{"formula": "Ra3OsO6", "sg": "I4/m", "case": "Os-189 Moessbauer spectrometry", "xc": "r2SCAN", "Os IS (vs. 189Ir source) [mm/s]": -1.03}
{"formula": "TbOs2Si2", "sg": "I4/mmm", "case": "Os-189 Moessbauer spectrometry", "xc": "r2SCAN", "Os IS (vs. 189Ir source) [mm/s]": 0.18}
{"formula": "Eu4Os6O19", "sg": "I23", "case": "Os-189 Moessbauer spectrometry", "xc": "r2SCAN", "Os IS (vs. 189Ir source) [mm/s]": -0.04}
{"formula": "Fr2OsO3", "sg": "P6_3/mmc", "case": "Os-189 Moessbauer spectrometry", "xc": "r²SCAN+rVV10", "Os IS (vs. 189Ir source) [mm/s]": -2.60}
{"formula": "HoOsB2", "sg": "Pnma", "case": "Os-189 Moessbauer spectrometry", "xc": "r2SCAN", "Os IS (vs. 189Ir source) [mm/s]": -0.05}
{"formula": "C15 LaOs2", "case": "Os-189 Moessbauer spectrometry", "xc": "r2SCAN", "Os IS (vs. 189Ir source) [mm/s]": -1.42}
{"formula": "SrOs2F11", "sg": "I4/mcm", "case": "Os-189 Moessbauer spectrometry", "xc": "r2SCAN", "Os IS (vs. 189Ir source) [mm/s]": 0.99}
{"formula": "Fr2OsBr6", "sg": "Fm-3m", "case": "Os-189 Moessbauer spectrometry", "xc": "r²SCAN+rVV10", "Os IS (vs. 189Ir source) [mm/s]": 1.05}
{"formula": "Cs3OsO5", "sg": "Cmcm", "case": "Os-189 Moessbauer spectrometry", "xc": "r2SCAN", "Os IS (vs. 189Ir source) [mm/s]": -2.21}